Relaxed structures from a DFT study of these cases:
- P on Si's site with added H near the interface of SiO2 on Si(001)
- P on Si's site near the interface of SiO2 on Si(001)

They can include metastable forms and reference structures, such as a clean host or a free molecule. Learned potentials proposed many of the starting structures, and made any amorphous part.

A periodic cell (H7O86PSi165, charge +1, net moment 1 μB), relaxed in r2SCAN:
259
Lattice="12.1738 0 0 0 12.1738 0 -0.3008 0.1299 29.8115" pbc="T T T"
O 5.951 6.079 0.087
Si 9.342 11.241 0.099
O 3.802 1.38 0.217
Si 2.458 8.943 0.394
Si 2.249 0.917 0.529
O 10.39 10.068 0.458
Si 4.47 5.551 0.627
Si 7.443 6.618 0.648
Si 11.722 7.661 0.61
Si 7.098 10.561 0.623
Si 5.281 1.918 0.692
Si 11.893 3.902 0.717
Si 9.543 3.274 0.871
O 9.868 0.28 1.021
Si 2.311 10.973 1.673
Si 3.51 7.334 1.824
Si 6.102 0.076 1.922
Si 1.1 2.428 1.935
Si 7.192 8.584 1.927
Si 10.885 9.406 1.895
Si 8.387 4.962 2.003
Si 12.094 5.859 1.971
Si 4.811 3.735 2.061
Si 9.646 1.39 2.204
Si 0.489 10.384 3.131
Si 4.16 11.558 3.143
Si 5.319 8.004 3.241
Si 2.905 3.136 3.3
Si 10.213 5.565 3.343
Si 1.755 6.631 3.255
Si 9.03 9.091 3.325
Si 7.793 0.688 3.431
Si 11.567 1.777 3.432
Si 6.632 4.284 3.401
Si 1.113 8.537 4.542
Si 3.527 1.224 4.558
Si 10.832 3.688 4.642
Si 5.994 6.174 4.646
Si 4.742 9.802 4.624
Si 2.366 4.908 4.716
Si 9.644 7.338 4.749
Si 8.429 10.962 4.669
Si 12.087 12.074 4.675
Si 7.183 2.481 4.782
Si 1.736 0.549 5.961
Si 5.315 1.827 6.022
Si 0.464 4.339 5.974
Si 4.196 5.536 6.041
Si 11.508 7.959 6.025
Si 2.919 9.16 5.969
Si 6.584 10.363 6.008
Si 10.252 11.553 6.05
Si 9.052 3.073 6.064
Si 7.809 6.734 6.068
Si 0.789 2.348 7.113
Si 9.606 1.226 7.397
Si 4.863 3.708 7.369
Si 8.46 4.896 7.421
Si -0.051 6.123 7.405
Si 3.578 7.367 7.377
Si 7.204 8.558 7.412
Si 10.871 9.751 7.418
Si 2.342 10.968 7.386
Si 5.961 12.184 7.376
H 2.047 2.781 8.068
Si 7.787 0.613 8.739
Si 1.769 6.752 8.747
Si 4.161 11.575 8.749
Si 11.408 1.838 8.759
Si 6.644 4.293 8.773
Si 10.293 5.517 8.768
Si 5.393 7.947 8.777
Si 9.045 9.13 8.772
Si 0.516 10.407 8.755
Si 3.302 3.198 8.995
Si -0.064 0.065 10.141
Si 7.254 2.458 10.107
P 10.908 3.696 10.12
Si 5.984 6.103 10.146
Si 1.127 8.57 10.104
Si 4.789 9.775 10.127
Si 8.44 10.986 10.11
Si 3.634 1.222 10.163
Si 2.393 4.972 10.166
Si 9.644 7.298 10.164
Si 1.765 0.672 11.497
Si 5.451 1.845 11.504
Si 9.082 3.106 11.476
Si 0.571 4.285 11.481
Si 7.81 6.691 11.525
Si 11.487 7.941 11.47
Si 2.956 9.148 11.458
Si 6.618 10.401 11.479
Si 10.265 11.624 11.465
Si 4.185 5.529 11.579
Si 9.715 1.298 12.832
Si -0.04 6.116 12.82
Si 7.196 8.562 12.813
Si 10.842 9.775 12.789
Si 2.347 10.97 12.788
Si 1.19 2.483 12.904
Si 4.823 3.647 12.873
Si 8.466 4.885 12.926
Si 3.551 7.381 12.897
Si 6.036 12.219 12.873
Si 9.001 9.212 14.143
Si 0.513 10.332 14.107
Si 7.861 0.765 14.19
Si 11.511 1.911 14.237
Si 10.366 5.522 14.212
Si 5.392 8 14.206
Si 4.159 11.562 14.154
Si 3.061 3.025 14.302
Si 6.599 4.23 14.296
Si 1.75 6.695 14.264
Si -0.086 12.159 15.438
Si 5.996 6.171 15.51
Si 9.732 7.416 15.458
Si 8.395 11.082 15.466
Si 3.6 1.11 15.646
Si 2.518 4.897 15.623
Si 1.06 8.547 15.572
Si 4.792 9.801 15.584
Si 10.936 3.722 15.658
Si 7.168 2.404 15.773
Si 7.958 6.601 16.678
Si 1.786 0.112 16.83
Si 2.841 9.357 16.837
Si 6.458 10.95 16.806
Si 10.301 11.45 16.755
Si 8.905 3.563 16.915
Si 11.267 8.47 16.913
Si 5.55 1.068 17.022
Si 0.696 4.332 16.951
Si 4.323 5.575 17.035
O 8.309 5.074 17.152
O 10.761 9.969 17.279
O 2.323 10.824 17.335
O 0.415 5.795 17.607
H 4.807 4.343 17.729
H 10.062 0.166 17.921
O 7.86 7.641 17.927
O 1.269 0.775 18.221
O 1.042 3.359 18.213
O 3.068 8.42 18.174
O 6.908 10.176 18.194
O 9.256 3.106 18.445
O 11.359 7.849 18.418
Si 4.151 7.306 18.673
Si 7.038 8.689 18.837
Si 11.73 6.349 18.861
O 10.392 5.468 18.997
O 5.542 8.092 18.961
Si 1.589 2.103 19.072
Si 4.612 1.363 19.225
O 3.201 2.205 19.248
Si 9.687 4.155 19.619
O 4.335 12.03 19.802
O 3.723 6.72 20.145
O 5.624 2.155 20.21
O 0.448 6.331 20.185
O 7.834 8.816 20.229
O 8.406 4.649 20.439
O 0.796 1.985 20.475
O 10.778 3.428 20.523
H 2.143 11.009 20.579
O 6.069 5.717 20.8
O 10.594 0.878 21.14
O 8.003 1.474 21.066
H 2.417 7.972 21.127
O 8.723 11.148 21.129
Si 3.471 11.392 21.05
Si 11.543 2.2 21.21
Si 4.709 6.356 21.405
Si 6.562 2.037 21.525
Si 7.275 4.932 21.534
Si 9.111 0.447 21.648
Si 8.128 9.705 21.552
Si 0.549 6.933 21.681
O 4.22 10.097 21.668
O 1.732 8.024 21.802
O 6.745 3.523 22.137
O 11.325 7.641 22.055
O 3.357 0.352 22.201
O 5.076 7.704 22.204
O 4 5.245 22.335
O 6.728 9.832 22.338
O 9.204 9.034 22.529
O 5.871 1.076 22.642
O 0.774 5.656 22.647
Si 5.24 9.264 22.594
O 11.777 2.642 22.746
O 7.783 5.856 22.763
Si 4.342 1.136 23.211
O 3.902 2.684 23.166
O 9.964 4.566 23.207
Si 10.401 8.231 23.228
O 9.016 0.547 23.262
Si 3.872 4.228 23.59
Si 10.993 3.508 23.87
Si 8.956 5.652 23.862
O 9.75 7.033 24.113
Si 1.07 5.296 24.186
O 11.3 9.145 24.225
O 4.969 9.431 24.19
O 2.45 4.489 24.299
O 11.281 0.228 24.46
Si 9.834 0.933 24.592
O 4.243 0.45 24.682
O 5.038 4.506 24.686
O 10.087 2.519 24.767
O -0.1 4.322 24.755
O 1.136 6.664 25.028
O 1.689 11.993 24.957
O 4.79 7.049 25.127
O 8.374 5.109 25.26
Si 5.424 8.502 25.443
O 7.052 8.483 25.588
Si 0.212 12.155 25.6
Si 11.176 9.378 25.833
Si 3.079 12.274 25.755
O 9.039 0.438 25.885
Si 4.933 5.619 25.859
O 9.579 9.429 26.082
O -0.249 10.75 26.303
Si 1.108 7.375 26.476
O 2.251 8.521 26.502
O 0.302 1.318 26.556
O 11.853 8.134 26.64
Si 8.064 9.255 26.6
O 2.901 1.393 26.726
Si 7.732 5.064 26.732
O 3.302 11.004 26.727
O 3.665 5.254 26.772
O 6.268 5.746 26.751
O 7.437 10.736 26.81
O 4.813 8.97 26.874
O 7.433 3.541 27.169
Si 3.318 9.477 27.247
Si 8.252 12.086 27.169
Si 1.545 1.927 27.444
O 1.734 3.547 27.61
O 1.368 6.207 27.591
O 7.236 1.02 27.745
Si 2.459 5.004 27.805
O 8.719 5.85 27.757
O 8.166 8.457 28.002
Si 7.262 2.502 28.384
O 9.3 11.733 28.353
Si 8.729 7.138 28.77
O 3.018 9.377 28.842
O 1.259 1.209 28.875
H -0.174 4.272 29.122
O 5.877 2.607 29.237
H 6 10.471 29.199
O 8.543 2.775 29.329
O 3.134 5.148 29.277
O 10.262 7.396 29.304
O 0.662 8.449 29.807

A periodic cell (H7O86PSi165, charge -2), relaxed in r2SCAN:
259
Lattice="12.1738 0 0 0 12.1738 0 -0.3008 0.1299 29.8115" pbc="T T T"
O 5.96 6.05 0.07
Si 9.349 11.243 0.109
O 3.792 1.379 0.172
Si 2.442 8.94 0.399
Si 2.246 0.914 0.541
O 10.415 10.086 0.461
Si 4.475 5.543 0.636
Si 11.72 7.672 0.621
Si 7.105 10.562 0.623
Si 5.266 1.909 0.684
Si 11.894 3.893 0.726
Si 7.441 6.601 0.665
Si 9.544 3.278 0.881
O 9.874 0.311 0.986
Si 2.308 10.97 1.674
Si 3.498 7.332 1.809
Si 6.093 0.074 1.916
Si 1.105 2.424 1.948
Si 7.181 8.574 1.91
Si 10.9 9.424 1.913
Si 8.401 4.957 2.029
Si 12.091 5.859 1.965
Si 4.805 3.722 2.056
Si 9.646 1.391 2.206
Si 4.154 11.556 3.142
Si 1.745 6.633 3.245
Si 5.297 8.01 3.215
Si 0.501 10.406 3.16
Si 2.907 3.129 3.308
Si 9.023 9.073 3.299
Si 7.79 0.681 3.418
Si 11.564 1.774 3.443
Si 6.624 4.278 3.397
Si 10.24 5.546 3.377
Si 1.107 8.532 4.548
Si 3.527 1.215 4.57
Si 5.953 6.182 4.61
Si 4.733 9.797 4.628
Si 8.409 10.932 4.633
Si 10.862 3.668 4.688
Si 2.352 4.912 4.713
Si 9.633 7.337 4.749
Si 12.108 12.099 4.719
Si 7.191 2.477 4.779
Si 1.756 0.611 6.031
Si 5.321 1.834 6.024
Si 0.515 4.297 6.041
Si 4.182 5.53 6.034
Si 7.75 6.749 6.014
Si 11.505 7.947 6.034
Si 2.913 9.151 5.979
Si 6.574 10.363 6.009
Si 10.227 11.507 6.003
Si 9.048 3.065 6.074
Si 9.638 1.173 7.341
Si 1.136 2.47 7.382
Si 4.763 3.682 7.375
Si 8.374 4.926 7.356
Si -0.067 6.106 7.409
Si 3.562 7.354 7.377
Si 7.197 8.557 7.396
Si 10.872 9.748 7.416
Si 2.347 10.966 7.378
Si 5.975 12.192 7.37
Si 7.813 0.622 8.729
Si 11.447 1.81 8.675
Si 10.2 5.522 8.688
Si 4.162 11.572 8.743
Si 2.951 3.089 8.752
Si 6.592 4.269 8.752
Si 1.755 6.731 8.764
Si 5.39 7.937 8.765
Si 9.047 9.116 8.771
Si 0.518 10.418 8.762
P 10.111 3.43 9.524
Si -0.09 0.085 10.14
Si 3.531 1.237 10.098
Si 7.171 2.433 10.115
Si 2.442 4.932 10.134
Si 6.022 6.099 10.138
Si 1.137 8.568 10.104
Si 4.79 9.772 10.118
Si 8.437 10.976 10.097
Si 9.67 7.283 10.159
H 11.787 3.892 10.872
Si 5.347 1.83 11.45
Si 8.98 3.087 11.445
Si 1.741 0.675 11.506
Si 4.227 5.52 11.541
Si 7.84 6.687 11.518
Si 11.513 7.924 11.472
Si 2.967 9.146 11.459
Si 6.616 10.397 11.465
Si 10.253 11.618 11.456
Si 0.795 4.34 11.66
Si 6.012 0.056 12.827
Si 9.73 1.322 12.803
Si 7.211 8.558 12.796
Si 10.852 9.77 12.774
Si 2.354 10.972 12.784
Si 4.839 3.644 12.854
Si 8.501 4.884 12.917
Si 0.038 6.158 12.888
Si 3.563 7.363 12.877
Si 1.282 2.476 12.983
Si 7.864 0.769 14.147
Si 9.013 9.206 14.132
Si 0.519 10.334 14.109
Si 11.539 1.915 14.233
Si 10.403 5.528 14.215
Si 5.405 7.993 14.19
Si 4.17 11.56 14.153
Si 6.624 4.229 14.272
Si 1.793 6.743 14.326
Si 3.129 3.016 14.357
Si 8.402 11.084 15.431
Si -0.069 12.161 15.438
Si 6.015 6.163 15.494
Si 9.751 7.419 15.46
Si 2.548 4.907 15.645
Si 1.083 8.588 15.61
Si 4.799 9.795 15.582
Si 3.638 1.103 15.672
Si 10.963 3.721 15.654
Si 7.195 2.4 15.751
Si 7.975 6.587 16.665
Si 10.3 11.458 16.731
Si 1.805 0.119 16.829
Si 6.481 10.936 16.785
Si 8.929 3.561 16.892
Si 0.716 4.335 16.948
Si 11.269 8.499 16.913
Si 2.858 9.395 16.863
Si 5.592 1.049 17.018
Si 4.355 5.591 17.042
O 8.33 5.069 17.177
O 10.741 9.986 17.316
O 2.364 10.858 17.407
O 0.415 5.796 17.616
H 4.852 4.393 17.789
H 10.043 0.18 17.891
O 7.855 7.601 17.946
O 1.256 0.798 18.214
O 3.09 8.453 18.209
O 6.942 10.162 18.184
O 1.066 3.396 18.251
O 9.279 3.106 18.439
O 11.363 7.866 18.426
Si 4.169 7.324 18.667
Si 7.055 8.68 18.826
Si 11.732 6.365 18.851
O 10.395 5.49 19.03
O 5.555 8.107 19.014
Si 1.6 2.112 19.065
Si 4.638 1.359 19.203
O 3.213 2.182 19.265
Si 9.694 4.158 19.603
O 4.382 12.032 19.823
O 3.729 6.729 20.146
O 5.625 2.164 20.219
O 0.452 6.347 20.183
O 7.861 8.812 20.224
O 8.412 4.631 20.443
O 0.808 1.989 20.48
O 10.776 3.432 20.53
H 2.163 11.023 20.561
O 6.077 5.711 20.804
Si 3.491 11.395 21.04
O 10.603 0.883 21.146
O 8.005 1.47 21.073
H 2.416 7.971 21.12
O 8.741 11.147 21.138
Si 11.553 2.207 21.2
Si 4.715 6.359 21.393
Si 6.563 2.038 21.523
Si 7.284 4.925 21.531
Si 8.136 9.702 21.541
Si 9.121 0.449 21.647
Si 0.552 6.937 21.674
O 4.215 10.091 21.674
O 1.748 8.014 21.813
O 6.755 3.521 22.148
O 11.334 7.656 22.059
O 3.362 0.343 22.208
O 5.091 7.697 22.21
O 4.006 5.247 22.327
O 6.732 9.837 22.322
O 9.2 9.033 22.54
O 5.876 1.08 22.649
O 0.762 5.658 22.645
Si 5.247 9.261 22.586
O 11.785 2.643 22.744
O 7.793 5.854 22.761
Si 4.345 1.135 23.209
O 3.902 2.683 23.164
O 9.968 4.561 23.212
Si 10.403 8.233 23.23
O 9.025 0.548 23.263
Si 3.875 4.231 23.579
Si 11.001 3.504 23.868
Si 8.959 5.648 23.865
O 9.759 7.027 24.112
Si 1.071 5.299 24.181
O 11.297 9.149 24.229
O 4.981 9.433 24.184
O 2.451 4.491 24.283
O 11.293 0.226 24.453
Si 9.845 0.928 24.593
O 4.246 0.454 24.683
O 5.04 4.508 24.676
O 10.099 2.514 24.768
O -0.095 4.321 24.754
O 1.138 6.667 25.02
O 1.695 11.985 24.955
O 4.793 7.05 25.113
O 8.373 5.108 25.259
Si 5.429 8.501 25.439
O 7.056 8.484 25.582
Si 0.218 12.154 25.601
Si 11.175 9.376 25.839
Si 3.084 12.271 25.756
O 9.056 0.426 25.884
Si 4.934 5.621 25.851
O 9.58 9.419 26.086
O -0.249 10.75 26.301
O 0.31 1.319 26.547
Si 1.115 7.373 26.474
O 2.259 8.518 26.485
O 11.861 8.132 26.633
Si 8.062 9.253 26.608
O 2.901 1.387 26.725
Si 7.733 5.069 26.739
O 3.658 5.254 26.749
O 6.269 5.754 26.737
O 3.314 10.995 26.714
O 7.442 10.74 26.789
O 4.815 8.964 26.868
O 7.423 3.547 27.163
Si 8.261 12.083 27.174
Si 3.32 9.471 27.252
Si 1.549 1.921 27.457
O 1.743 3.543 27.591
O 1.372 6.2 27.577
O 7.25 1.03 27.722
O 8.721 5.865 27.745
Si 2.466 4.999 27.805
O 8.151 8.453 28.002
O 9.305 11.715 28.346
Si 7.257 2.506 28.388
Si 8.722 7.139 28.792
O 3.008 9.374 28.832
O 1.249 1.201 28.873
H -0.177 4.251 29.125
O 5.859 2.592 29.21
H 6.034 10.491 29.176
O 8.534 2.791 29.323
O 3.151 5.145 29.259
O 10.256 7.422 29.296
O 0.652 8.449 29.771

A periodic cell (H7O86PSi165, charge -1, net moment 1 μB), relaxed in r2SCAN:
259
Lattice="12.1738 0 0 0 12.1738 0 -0.3008 0.1299 29.8115" pbc="T T T"
O 5.959 6.053 0.08
Si 9.35 11.245 0.107
O 3.794 1.379 0.189
Si 2.446 8.943 0.396
Si 2.246 0.916 0.538
O 10.415 10.089 0.466
Si 4.472 5.543 0.634
Si 11.719 7.674 0.623
Si 7.104 10.562 0.621
Si 5.271 1.911 0.686
Si 11.895 3.899 0.727
Si 7.442 6.604 0.662
Si 9.545 3.279 0.885
O 9.869 0.308 0.995
Si 2.309 10.972 1.676
Si 3.497 7.334 1.808
Si 6.095 0.073 1.916
Si 1.103 2.426 1.947
Si 7.182 8.576 1.912
Si 10.898 9.427 1.915
Si 8.399 4.96 2.029
Si 12.089 5.863 1.971
Si 4.805 3.725 2.059
Si 9.646 1.391 2.21
Si 4.155 11.557 3.145
Si 1.747 6.634 3.249
Si 5.295 8.012 3.216
Si 0.503 10.407 3.163
Si 2.906 3.132 3.31
Si 9.022 9.073 3.303
Si 7.788 0.681 3.421
Si 11.566 1.774 3.444
Si 6.624 4.279 3.399
Si 10.236 5.549 3.379
Si 1.106 8.534 4.549
Si 3.526 1.217 4.569
Si 5.95 6.184 4.607
Si 4.732 9.797 4.626
Si 8.411 10.933 4.635
Si 10.858 3.669 4.686
Si 2.35 4.913 4.715
Si 12.108 12.099 4.719
Si 7.189 2.477 4.778
Si 9.632 7.338 4.752
Si 1.754 0.612 6.031
Si 5.319 1.835 6.023
Si 0.509 4.298 6.038
Si 4.182 5.529 6.034
Si 7.745 6.75 6.011
Si 11.504 7.948 6.034
Si 2.912 9.151 5.977
Si 6.576 10.364 6.007
Si 10.228 11.509 6.003
Si 9.046 3.065 6.072
Si 9.637 1.174 7.341
Si 1.131 2.473 7.383
Si 4.761 3.681 7.379
Si 8.37 4.927 7.353
Si -0.069 6.107 7.409
Si 3.559 7.353 7.379
Si 7.196 8.557 7.399
Si 10.871 9.749 7.417
Si 2.346 10.966 7.38
Si 5.973 12.192 7.373
Si 7.812 0.623 8.728
Si 11.442 1.812 8.678
Si 10.196 5.528 8.683
Si 4.161 11.572 8.746
Si 2.949 3.089 8.753
Si 6.591 4.269 8.753
Si 1.754 6.729 8.766
Si 5.388 7.938 8.767
Si 9.047 9.117 8.771
Si 0.516 10.419 8.762
P 10.113 3.437 9.522
Si -0.09 0.085 10.141
Si 3.529 1.238 10.095
Si 7.17 2.432 10.114
Si 2.441 4.929 10.134
Si 6.019 6.1 10.135
Si 1.134 8.568 10.101
Si 4.789 9.77 10.118
Si 8.434 10.979 10.095
Si 9.668 7.284 10.157
H 11.793 3.873 10.874
Si 5.345 1.83 11.449
Si 8.984 3.082 11.443
Si 1.741 0.674 11.506
Si 4.226 5.518 11.54
Si 7.839 6.687 11.515
Si 11.512 7.922 11.472
Si 2.964 9.144 11.456
Si 6.615 10.397 11.465
Si 10.252 11.617 11.456
Si 0.797 4.333 11.661
Si 6.009 0.056 12.828
Si 9.731 1.32 12.804
Si 7.21 8.557 12.796
Si 10.852 9.768 12.773
Si 2.353 10.97 12.782
Si 4.838 3.642 12.858
Si 8.5 4.88 12.913
Si 0.036 6.152 12.884
Si 3.561 7.363 12.876
Si 1.287 2.474 12.985
Si 7.861 0.77 14.143
Si 9.014 9.204 14.128
Si 0.52 10.332 14.104
Si 11.54 1.916 14.228
Si 10.401 5.523 14.207
Si 5.403 7.992 14.186
Si 4.168 11.559 14.152
Si 6.624 4.226 14.273
Si 1.79 6.74 14.32
Si 3.13 3.015 14.359
Si 8.401 11.085 15.426
Si -0.069 12.16 15.433
Si 6.014 6.164 15.493
Si 9.749 7.415 15.453
Si 2.548 4.906 15.645
Si 1.083 8.586 15.606
Si 4.801 9.793 15.579
Si 3.643 1.102 15.672
Si 10.962 3.719 15.654
Si 7.192 2.398 15.753
Si 7.974 6.589 16.664
Si 10.301 11.457 16.727
Si 1.805 0.121 16.828
Si 6.484 10.935 16.787
Si 8.929 3.558 16.895
Si 11.268 8.489 16.91
Si 2.859 9.391 16.86
Si 5.592 1.049 17.023
Si 0.715 4.338 16.951
Si 4.354 5.59 17.043
O 8.329 5.066 17.158
O 10.738 9.979 17.293
O 2.366 10.858 17.39
O 0.412 5.801 17.608
H 4.849 4.383 17.774
H 10.046 0.178 17.888
O 7.86 7.605 17.939
O 1.256 0.8 18.208
O 1.066 3.393 18.245
O 3.092 8.448 18.201
O 6.946 10.161 18.179
O 9.275 3.106 18.439
O 11.358 7.864 18.422
Si 4.172 7.323 18.67
Si 7.06 8.68 18.828
Si 11.73 6.363 18.852
O 10.394 5.485 19.018
O 5.559 8.106 19.001
Si 1.601 2.112 19.066
Si 4.637 1.356 19.21
O 3.215 2.183 19.255
Si 9.695 4.157 19.607
O 4.374 12.028 19.818
O 3.733 6.728 20.145
O 5.626 2.161 20.218
O 0.45 6.345 20.181
O 7.863 8.813 20.223
O 8.414 4.634 20.443
O 0.809 1.987 20.478
O 10.782 3.431 20.524
H 2.162 11.017 20.566
O 6.078 5.712 20.802
Si 3.489 11.393 21.044
O 10.603 0.882 21.143
O 8.007 1.471 21.071
H 2.42 7.971 21.117
O 8.739 11.148 21.134
Si 11.554 2.205 21.201
Si 4.718 6.357 21.397
Si 6.566 2.038 21.525
Si 7.285 4.926 21.532
Si 8.139 9.703 21.543
Si 9.121 0.449 21.647
Si 0.555 6.938 21.674
O 4.22 10.091 21.674
O 1.746 8.02 21.804
O 6.755 3.521 22.146
O 11.335 7.653 22.058
O 3.364 0.345 22.205
O 5.091 7.698 22.21
O 4.007 5.246 22.328
O 6.735 9.833 22.324
O 9.205 9.034 22.537
O 5.878 1.078 22.649
O 0.771 5.66 22.643
Si 5.25 9.261 22.589
O 11.786 2.643 22.743
O 7.792 5.854 22.762
Si 4.347 1.135 23.209
O 3.904 2.684 23.163
O 9.969 4.562 23.21
Si 10.406 8.233 23.23
O 9.025 0.548 23.262
Si 3.877 4.23 23.581
Si 11.001 3.505 23.867
Si 8.96 5.649 23.864
O 9.759 7.029 24.111
Si 1.074 5.3 24.18
O 11.3 9.148 24.23
O 4.983 9.432 24.186
O 2.454 4.492 24.287
O 11.29 0.225 24.456
Si 9.844 0.93 24.593
O 4.246 0.455 24.683
O 5.042 4.507 24.678
O 10.1 2.516 24.767
O -0.094 4.323 24.751
O 1.139 6.667 25.022
O 1.694 11.987 24.956
O 4.794 7.049 25.12
O 8.377 5.109 25.26
Si 5.43 8.501 25.442
O 7.057 8.483 25.587
Si 0.217 12.153 25.602
Si 11.177 9.376 25.84
Si 3.083 12.273 25.756
O 9.053 0.432 25.885
Si 4.936 5.619 25.854
O 9.582 9.421 26.088
O -0.247 10.75 26.304
Si 1.115 7.373 26.474
O 2.258 8.519 26.489
O 0.307 1.318 26.55
O 11.86 8.131 26.637
Si 8.064 9.255 26.609
O 2.901 1.389 26.727
Si 7.736 5.068 26.738
O 6.271 5.749 26.743
O 3.312 10.999 26.717
O 3.662 5.251 26.756
O 7.442 10.741 26.796
O 4.815 8.966 26.871
O 7.434 3.546 27.169
Si 3.32 9.474 27.25
Si 8.261 12.085 27.174
Si 1.547 1.922 27.454
O 1.739 3.544 27.597
O 1.374 6.202 27.581
O 7.251 1.029 27.734
O 8.723 5.865 27.749
Si 2.465 5 27.805
O 8.155 8.458 28.007
O 9.306 11.719 28.349
Si 7.262 2.507 28.391
Si 8.723 7.142 28.787
O 3.009 9.378 28.834
O 1.251 1.204 28.875
H -0.176 4.261 29.127
O 5.866 2.597 29.22
H 6.028 10.485 29.18
O 8.538 2.789 29.333
O 3.146 5.143 29.265
O 10.254 7.42 29.306
O 0.652 8.454 29.785
